First-principles data

According to DFT-r2SCAN, InGa$_3$As$_2$Sb$_2$ (Amm2, orthorhombic) ((010) plane strained biaxially by +1.5%) has a strain energy E$_s$ of 4.130 meV per atom and an average in-plane normal stress (+ tensile, − compressive) of 1.699 GPa.

According to PBE+D3(BJ), Bi$_5$AsSe$_4$Te$_5$ (P3m1, trigonal) has an enthalpy of formation of -0.24 eV/atom.

According to PET-OMAD-S (machine-learned potential), MgSiN2 (P3m1) has an enthalpy of formation of -0.96 eV/atom.

According to DFT-PBE, ZrSiC$_2$ (Cm, monoclinic) (under an applied pressure of 1.5 GPa) (remark: doubtful) has a CBM effective mass of 1.75 m_e.

At the SevenNet-0 (machine-learned potential) level, the iron gallium telluride FeGa$_2$Te$_4$ (P$\bar{4}$2m, tetragonal) ((001) plane strained biaxially by +2%) (remark: not the ground state) shows an average volume per atom of 31.8 A^3/atom.

At the DFT-HSE06 level, fluorite-type SrF$_2$ shows a calculated smallest direct gap of 9.171 eV.

At the DFT-PBE level, NdRh2As2 (P4/nmm) shows a highest spin moment of any atom of 3.062 μ_B.

According to DFT-PBE, murdochite-type Ni$_6$MnO$_8$ (remark: not the ground state) has an enthalpy of formation of -0.76 eV/atom.

At the DFT-PBEsol level, the yttrium scandium indium nitride YScInN$_3$ (P3m1, trigonal) ((10$\bar{1}$0) plane strained biaxially by +1.6%) shows a lowest optical phonon frequency at Γ (imaginary shown as negative) of 89.54 cm-1, an orientationally averaged electronic relative permittivity ε$_r$,∞ of 9.492 and a long-wavelength index of refraction (isotropic average) of 3.081.

At the rev-vdW-DF2 level, the gold oxide AuO$_2$ (Fmmm, orthorhombic) ((001) plane strained biaxially by +3%) shows a calculated E$_g$ of 0.00 eV.

According to DFT-PBEsol, the calcium scandium niobium oxide Ca$_2$ScNbO$_6$ (P4/mmm, tetragonal) (under an applied pressure of 3 GPa) has a calculated smallest direct gap of 1.361 eV.

At the DFT-PBEsol level, CsRbTeI$_6$ (F$\bar{4}$3m, cubic) (+1.5% uniaxial strain parallel to [001]) (remark: doubtful) shows a hole eff. mass (directional harmonic avg.) of 0.731 m_e.